Al11O15N (P1) was studied in r²SCAN (remark: signs depend on the cell's orientation), where its piezoelectric strain coefficient (d31) equals -0.4 pC/N, its piezoelectric strain coefficient (d32) equals -0.4 pC/N, its piezoelectric strain coefficient (d33) equals 0.9 pC/N, its piezoelectric strain coefficient (d34) equals -0.1 pC/N, its piezoelectric strain coefficient (d35) equals 0.2 pC/N and its piezoelectric strain coefficient (d36) equals -0.1 pC/N.
orthorhombic MgCd₂Se₂S (Cmc2₁) was studied in r2SCAN+rVV10 and r2SCAN (remark: signs depend on the cell's orientation), where its piezoelectric strain coefficient (d15) equals -13.6 pC/N, its piezoelectric strain coefficient (d24) equals -14.0 pC/N, its piezoelectric strain coefficient (d31) equals -4.5 pC/N, its piezoelectric strain coefficient (d32) equals -4.5 pC/N and its piezoelectric strain coefficient (d33) equals 9.1 pC/N.
Within r²SCAN, zinc-blende BeTe (remark: signs depend on the cell's orientation) is found to have a piezoelectric strain coefficient (d14) of -4.8 pC/N.
Within r2SCAN+U and HSE06, monoclinic CuMgMn₃O₈ (Cm) (remark: signs depend on the cell's orientation) is found to have a piezoelectric strain coefficient (d11) of -0.6 pC/N, a piezoelectric strain coefficient (d12) of 1.5 pC/N, a piezoelectric strain coefficient (d13) of 0.4 pC/N, a piezoelectric strain coefficient (d15) of 0.9 pC/N, a piezoelectric strain coefficient (d24) of -2.5 pC/N and a piezoelectric strain coefficient (d26) of 5.2 pC/N.
HgBeTe2 (I-42d) was studied in r2SCAN+rVV10 and r2SCAN (remark: signs depend on the cell's orientation), where its piezoelectric strain coefficient (d14) equals 4.5 pC/N and its piezoelectric strain coefficient (d36) equals -2.7 pC/N.
Within r²SCAN, TaO(PO4) (Cc) (remark: signs depend on the cell's orientation) is found to have a piezoelectric strain coefficient (d31) of 5.6 pC/N, a piezoelectric strain coefficient (d32) of -25.4 pC/N, a piezoelectric strain coefficient (d33) of 33.3 pC/N and a piezoelectric strain coefficient (d35) of 52.9 pC/N.
Within r²SCAN, Sn2P2S6 (Pc) (remark: signs depend on the cell's orientation) is found to have a piezoelectric strain coefficient (d31) of -6.3 pC/N, a piezoelectric strain coefficient (d32) of -16.1 pC/N, a piezoelectric strain coefficient (d33) of 64.6 pC/N and a piezoelectric strain coefficient (d35) of -15.2 pC/N.
Within r²SCAN, Ag2CdSiS4 (I-42m) (remark: signs depend on the cell's orientation) is found to have a piezoelectric strain coefficient (d14) of -17.1 pC/N and a piezoelectric strain coefficient (d36) of -10.5 pC/N.
In2AlF9 (P321) was studied in r²SCAN (remark: signs depend on the cell's orientation), where its piezoelectric strain coefficient (d11) equals -3.6 pC/N and its piezoelectric strain coefficient (d14) equals -1.3 pC/N.
Within r2SCAN+U and HSE06, tetragonal CrGeNbO₆ (P4₂nm) (remark: signs depend on the cell's orientation) is found to have a piezoelectric strain coefficient (d15) of 8.6 pC/N, a piezoelectric strain coefficient (d31) of 1.4 pC/N and a piezoelectric strain coefficient (d33) of -0.8 pC/N.
orthorhombic SnO (Pmn2₁) was studied in r2SCAN+rVV10 and r2SCAN (remark: signs depend on the cell's orientation), where its piezoelectric strain coefficient (d15) equals -2.2 pC/N, its piezoelectric strain coefficient (d24) equals 14.2 pC/N, its piezoelectric strain coefficient (d31) equals 6.3 pC/N, its piezoelectric strain coefficient (d32) equals 27.6 pC/N and its piezoelectric strain coefficient (d33) equals -65.6 pC/N.
gamma-Li₃PS₄ was studied in r²SCAN (remark: signs depend on the cell's orientation), where its piezoelectric strain coefficient (d15) equals 6.7 pC/N, its piezoelectric strain coefficient (d24) equals 9.2 pC/N, its piezoelectric strain coefficient (d31) equals 6.0 pC/N, its piezoelectric strain coefficient (d32) equals 3.4 pC/N and its piezoelectric strain coefficient (d33) equals -8.4 pC/N.